DFT results

* Hf0.75Zr0.25O2:Ca (Pca2₁, 6.25% cation-site substitution, 3.12% of O sites vacant for charge balance), cell relaxed to zero stress, single Hf23Zr7Ca2O62 SQS, all units switched together via the tetragonal structure: r2SCAN+rVV10 (remark: not checked against measurements; the tetragonal structure is distorted) ferroelectric switching barrier 53.4 meV per formula unit, relative energy of the reversed state (initial state = 0, dopants not redistributed) 40.4 meV per formula unit, Psp (half the switching charge along c) 44.6 μC/cm2
* wurtzite AlN co-doped with Sr (4.17% of cation sites) and Si (4.17% of cation sites), zero stress, single Al44Sr2Si2N48 SQS, lowest-energy unconstrained switching path found, 48 f.u. reversed: DFT (LDA) (remark: not checked against measurements) ferroelectric switching barrier 92.2 meV per formula unit
* polar orthorhombic (Pca21) Hf0.5Zr0.5O2 with Ge on 3.12% of the cation sites and Ti on 3.12% of the cation sites, stress-free, one quasi-random Hf15Zr15GeTiO64 cell, lowest unconstrained path found for polarization reversal in 32 formula units: DFT (LDA) (remark: not checked against measurements; may be too low; the saddle is unconfirmed) ferroelectric switching barrier 26.8 meV per formula unit
* hafnium-doped wurtzite AlN (6.25% of the cation sites) with 2.08% compensating cation vacancies, (0001)-oriented film at -1% epitaxial strain, biaxial, one Al44Hf3N48 special quasirandom structure, uniform switching through the hexagonal layered (h-BN-type) phase: DFT (PBEsol) (remark: not checked against measurements) ferroelectric switching barrier 386.4 meV per formula unit, relative energy of the reversed state (initial state = 0, dopants not redistributed) 2.7 meV per formula unit, Psp (half the switching charge along c) 132.1 μC/cm2
* polar orthorhombic (Pca21) HfO2 with Sc on 12.5% of the cation sites and compensating vacancies on 3.12% of the O sites, (001) film at +2% biaxial strain, one quasi-random Hf28Sc4O62 cell, uniform polarization reversal with oxygen crossing the cation planes, through Pbcm: DFT (r2SCAN) (remark: not checked against measurements; includes an atom's hop to another site) ferroelectric switching barrier 176.6 meV per formula unit, relative energy of the reversed state (initial state = 0, dopants not redistributed) 12.5 meV per formula unit, Psp (half the switching charge along c) 70.9 μC/cm2
* Hf0.25Zr0.75O2:Y (Pca2₁, 6.25% cation-site substitution, 1.56% of O sites vacant for charge balance), cell relaxed to zero stress, single Zr23Hf7Y2O63 SQS, all units switched together via the tetragonal structure: DFT (LDA) (remark: not checked against measurements) ferroelectric switching barrier 31.1 meV per formula unit, relative energy of the reversed state (initial state = 0, dopants not redistributed) 13.1 meV per formula unit, Psp (half the switching charge along c) 50.8 μC/cm2
* polar orthorhombic (Pca21) Hf0.5Zr0.5O2 with Ba on 3.12% of the cation sites and compensating vacancies on 1.56% of the O sites, (001) film at +2% biaxial strain, one quasi-random Zr16Hf15BaO63 cell, uniform polarization reversal through the tetragonal structure: r2SCAN+rVV10 (remark: not checked against measurements; the tetragonal structure is no minimum here, so the path may pass by others) ferroelectric switching barrier 51.4 meV per formula unit, relative energy of the reversed state (initial state = 0, dopants not redistributed) 40.8 meV per formula unit, Psp (half the switching charge along c) 40.2 μC/cm2
* Y/V co-substituted Pca2₁ Hf0.5Zr0.5O2 (Y on 9.38% of cation sites, V on 9.38% of cation sites), zero pressure, single Hf13Zr13Y3V3O64 SQS realization, uniform (no nucleation or domain walls) switching via Pbcm with through-plane O displacement past the cations: DFT (r2SCAN) (remark: not checked against measurements; the polar phase is strongly distorted) ferroelectric switching barrier 127.6 meV per formula unit, relative energy of the reversed state (initial state = 0, dopants not redistributed) 13.9 meV per formula unit, Psp (half the switching charge along c) 84.2 μC/cm2
* Al/P co-substituted Pca2₁ HfO2 (Al on 3.12% of cation sites, P on 3.12% of cation sites), cell relaxed to zero stress, single Hf30AlPO64 SQS, all units switched together via the tetragonal structure: DFT (PBEsol) (remark: not checked against measurements; a more distorted form of the stress-free polar phase is lower; the tetragonal structure is distorted) ferroelectric switching barrier 46.5 meV per formula unit, relative energy of the reversed state (initial state = 0, dopants not redistributed) -8.0 meV per formula unit, Psp (half the switching charge along c) 45.3 μC/cm2
* wurtzite AlN with Be on 8.33% of the cation sites and Ti on 8.33% of the cation sites, stress-free, one quasi-random Al40Be4Ti4N48 cell, lowest unconstrained path found for polarization reversal in 48 formula units: DFT (PBEsol) (remark: not checked against measurements) ferroelectric switching barrier 74.1 meV per formula unit
* HfO2:Tm (Pca2₁, 6.25% cation-site substitution, 1.56% of O sites vacant for charge balance), zero stress, single Hf30Tm2O63 SQS, lowest-energy unconstrained switching path found, 32 f.u. reversed: r2SCAN+rVV10 (remark: not checked against measurements) ferroelectric switching barrier 52.4 meV per formula unit
* wurtzite-type ZnO with beryllium substituted on 25% of the cation sites, (0001) film under 0% biaxial strain, one quasirandom Zn36Be12O48 supercell, lowest of the unconstrained polarization-reversal paths found, 48 f.u. reversed: DFT (LDA) (remark: not checked against measurements) ferroelectric switching barrier 54.3 meV per formula unit